First-principles data

Task: estimate the HISS result for interstitial H in amorphous In2O3 (in cells of 150 atoms) (150-atom sample no. 1, Fermi level at the conduction band minimum, against ½H2) (remark: a learned potential made the glass; not checked against measurements).
Answer: formation energy E^f[X^q] of the lowest-energy site, q = +1 -1.48 eV and lowest formation energy over sites at charge -1, considering only hydride configurations at -1 0.73 eV

Task: estimate the PBEsol on HSE06 geometries result for hafnium-site iron (FeHf) in zircon-type hafnium silicate (charge -2, spin 2, about D2d symmetry, nucleus: Si with 4 O at 1.60 to 1.64 Å, 3.6 Å from the atom with the most spin, mean of 4 alike).
Answer: Voronoi spin population of the atom 0.003 electrons

Task: estimate the r2SCAN+rVV10 result for a Si dangling bond back-bonded to three O atoms near the interface of SiO2 on Si0.75Ge0.25(001) strained to Si (3.6 Å into the amorphous SiO2 from interface 2, total charge 0, reaction: Si-H + H2S → Si-SH + H2) (remark: one path at one site in one model; the products have a lower arrangement; not checked against measurements).
Answer: product-state energy referenced to the isolated neutral passivated defect and gaseous H2S -0.50 eV

Task: estimate the r2SCAN ΔSCF on HSE06 geometries result for a Hf atom (bonded to 5 O at 1.93 to 2.17 Å; 2.2 Å from the defect's centre; 0.8 Å into the amorphous SiO2 from the SiO2/Hf0.5Zr0.5O2 interface nearest the channel's lower face) at an O vacancy (charge 0; 0.8 Å into the amorphous SiO2 from the SiO2/Hf0.5Zr0.5O2 interface nearest the channel's lower face) in a stack of Hf0.5Zr0.5O2/SiO2 on Si(001) (remark: atoms' shifts narrowly missed their lab check; one small model of the interface; atoms move off their sites; without the defect, a final state kept from drawing electrons into an empty level; a final state kept from drawing electrons into an empty level; the frozen core made Hf's shifts 21% too large in test molecules).
Answer: Hf 4f binding energy shift with respect to the same atom without the defect -0.36 eV

Q: What does HSE06 give for interstitial-type N defect near the boundary of a SiO2 layer on Si3N4 (1.2 Å into the amorphous SiO2 from interface 1, bonded to 1 N at charge +3, bonded to 3 Si at charge -3) (remark: one site in one model; the defect moves or rebonds away from this site; its depth differs with its charge; this method missed its lab check; includes rebonding)?
A: The ε_vert(0→-1) − E_VBM(a-Si3N4) is 3.74 eV, the lattice relaxation energy following the vertical 0 → -1 transition is 2.25 eV, the ε_vert(-1→0) − E_VBM(a-Si3N4) is -0.01 eV, the lattice relaxation energy following the vertical -1 → 0 transition is 1.50 eV and the mass-weighted displacement ΔQ between charge states 0 and -1 is 10.7 amu^½ Å.

Task: estimate the r2SCAN result for an added Ta atom in a-Si3N4 (charge 0, mean over cells' lowest sites) (remark: a learned potential made the glass; the guest binds to a flaw of the glass in some cells; charge or spin leaves the guest in some cells).
Answer: Bader charge of Ta 1.86 e and total magnetisation 1 μB

Q: What does PBEsol give for monoclinic HfO2, space group P21/c, doped with lanthanum (6.25% of cation sites) and containing 1.56% compensating oxygen vacancies (clamped to the polar phase's (001) plane at +1% biaxial strain, in its own lowest orientation, one quasi-random Hf30La2O63 cell) (remark: not checked against measurements)?
A: The relative energy with respect to the ferroelectric Pca2_1 film is -31.5 meV per formula unit.

Task: estimate the HSE06 result for a Ga vacancy near the interface of SiO2 on GaN(1-100) (3.4 Å into the GaN from interface 2, at a site bonded to 4 N, Fermi level at the VBM of GaN, against α-Ga) (remark: one site in one model; a broken-symmetry spin state; a hybrid's energy for a metal is a doubtful reference; not checked against measurements).
Answer: formation energy (q = +1) 7.11 eV

Q: What does HSE06 on r2SCAN geometries give for an In atom (bonded to 6 O; 3.47 Å from the defect) at an O vacancy holding two H (charge 0; as two H on metals; the missing O was bonded to 3 In; nearest metals In at 2.0 Å, In at 2.3 Å, In at 2.5 Å, Zn at 2.9 Å and In at 3.4 Å) in a-In-Zn-O (cation ratio In:Zn = 5:1) (remark: such values missed their lab check, which had only other elements; a learned potential made the glass)?
A: The quadrupole coupling constant C_Q of ¹¹⁵In is 194 MHz.

Q: What does ωB97M(2) with measured sublimation enthalpies and rev-vdW-DF2's formation energy of the solid give for the reaction 9 Cu(hfac)(vtms)(g) + 67 [Al(CH3)2Cl]2(g) + 117/2 H2(g) → Cu9Al4(s) + 63 AlH(CH3)2(g) + 67 Al(CH3)Cl2(g) + 9 vtms(g) + 18 C2H2(g) + 18 CO(g) + 66 CH3(g) + 54 HF(g) (hfac: hexafluoroacetylacetonate, vtms: vinyltrimethylsilane, SiC5H12) (remark: the same calculation in ωB97M-V missed its lab check)?
A: The reaction enthalpy ΔH at T = 298 K is 265.85 eV.

Task: estimate the transition-state theory with Eckart tunneling on PW6B95-D3(BJ)//ωB97X-D3(BJ) result for the bimolecular abstraction CuCl + GeH3 → Cu + GeH3Cl in the gas phase (remark: not checked against measurements; overstated, as the saddle lies below the reactants).
Answer: log10(k_∞/cm³ molecule⁻¹ s⁻¹) at 100 °C -9.5, log10(k_∞/cm³ molecule⁻¹ s⁻¹) at 200 °C -9.4, log10(k_∞/cm³ molecule⁻¹ s⁻¹) at 300 °C -9.4 and log10(k_∞/cm³ molecule⁻¹ s⁻¹) at 400 °C -9.6

Q: What does HSE06 give for an arsenic antisite on the gallium site (AsGa) in CuAu-I ordered In0.5Ga0.5As [P-4m2] (net spin 0 μB at charge +2 and 1 μB at charge +1) (remark: such values missed their lab check)?
A: The energy released on relaxing charge state +2 from the equilibrium geometry of charge state +1 to its own is 0.17 eV, the mean number of phonons emitted (Huang–Rhys factor) on relaxing in charge state +2 from the charge +1 geometry is 9.4, the ħΩ (charge +2, +2/+1 configuration coordinate) is 17 meV, the energy released on relaxing charge state +1 from the equilibrium geometry of charge state +2 to its own is 0.17 eV, the mean number of phonons emitted (Huang–Rhys factor) on relaxing in charge state +1 from the charge +2 geometry is 9.7 and the ħΩ (charge +1, +2/+1 configuration coordinate) is 17 meV.